{"compound": "CaMgSc4O8", "space_group": "R3m", "system": "Bi substituting for Ca, 1 in 4", "method": "GGA-PBEsol", "substitutional energy [eV]": 6.80}
{"compound": "CrRh₅ (10-10) surface", "space_group": "P-62m, No. 189", "system": "12.0 Å thick layer", "method": "HSE", "remark": "doubtful: it includes the strain energy of another functional's geometry", "specific surface energy [J m-2]": 2.70}
{"compound": "ZrNb₂C₃", "space_group": "Immm, No. 71", "system": "neutral zirconium vacancy defect, 30-atom supercell", "method": "r²SCAN+SOC", "density of states within about 0.4 eV of the Fermi energy [states/eV per atom]": 0.266}
{"compound": "MgMnSi (100) surface", "space_group": "P4/nmm, No. 129", "system": "3.8 Å thick layer", "method": "MACE-MPA-0 (machine-learned potential)", "specific surface energy [J m-2]": 1.34}
{"compound": "PdNi₂Ge₄", "space_group": "R-3m, No. 166", "system": "neutral germanium vacancy defect (10-fold site), 28-atom supercell", "method": "r²SCAN", "density of states within about 0.4 eV of the Fermi energy [states/eV per atom]": 0.339}
{"compound": "ordered In₀.₅Ga₀.₅P₀.₅Sb₀.₅", "space_group": "P3m1, No. 156", "system": "sulfur on the phosphorus site, substitution level 1/9", "method": "optB86b-vdW", "remark": "doubtful: it includes the strain energy of another functional's geometry", "substitutional energy [eV]": -0.31}
{"compound": "Sc₂Ag₂SnS₆", "space_group": "C2/m, No. 12", "method": "HSEsol", "calculated bandgap [eV]": 1.44}
{"compound": "Y₃Au₄Si₄", "space_group": "Immm, No. 71", "system": "silver on the gold site (3-fold site), 12.5% Ag doping", "method": "HSE", "density of states within about 0.4 eV of the Fermi energy [states/eV per atom]": 0.293}
{"compound": "LiGaSi₂O₆", "space_group": "C2/c, No. 15", "system": "antimony on the silicon site, substitution level 1/8", "method": "HSE", "substitutional energy [eV]": 7.09}
{"compound": "Mg₃TiRh₄", "space_group": "P4/mmm, No. 123", "system": "palladium on the rhodium site, substitution level 1/16", "method": "r²SCAN", "substitutional energy [eV]": -0.27}
{"compound": "Ta₃Nb₂V₂N₇", "space_group": "P3m1, No. 156", "method": "GGA-PBEsol", "formation energy [eV per atom]": -1.30}
{"compound": "Pt₂Ni₅Ga₂ (001) surface", "space_group": "C2/m, No. 12", "system": "11.0 Å thick layer", "method": "r²SCAN", "density of states within about 0.2 eV of the Fermi energy [states/eV per atom]": 1.338}
{"compound": "LaCu2Al3", "space_group": "P6/mmm", "system": "Co substituting for Cu, 1 in 18", "method": "r²SCAN", "cell parameter a [Å]": 5.447, "lattice parameter c [Å]": 4.100, "mean dopant–neighbour distance over the 6 closest atoms [Å]": 2.518, "relative change in volume per atom [%]": -0.304}
{"compound": "Mo₃IrPtAl₃", "space_group": "P3, No. 143", "method": "r²SCAN", "cell parameter a [Å]": 6.963, "lattice parameter c [Å]": 8.628, "D_calc [g/cm³]": 10.40, "average nearest-neighbor distance ⟨d_NN⟩ [Å]": 2.513, "average distance from Mo to its 12 nearest neighbors [Å]": 2.825}
{"compound": "PbZnSe₂", "space_group": "P6₃mc, No. 186", "system": "2D slab, number of layers: 3", "method": "r²SCAN-L", "calculated bandgap [eV]": 0.00}
{"compound": "MgLa3O", "space_group": "Pm-3m", "system": "neutral La vacancy, 40-atom cell", "method": "r²SCAN+SOC", "density of states within about 0.4 eV of the Fermi energy [states/eV per atom]": 0.845}